Calculated properties

- Nb2CuSi2 (Immm): DFT (r2SCAN) theoretical density 7.00 g/cc, energy relative to the most stable decomposition products 24 meV/atom, crystal binding energy relative to isolated atoms 5.77 eV/atom, electronic density of states at the Fermi level N(E<sub>F</sub>) 0.42 per eV per atom
- triclinic Bi<sub>8</sub>MnIr<sub>7</sub>O<sub>32</sub> (P1, #1): r2SCANh theoretical density 9.96 g/cc, energy relative to the most stable decomposition products 55 meV/atom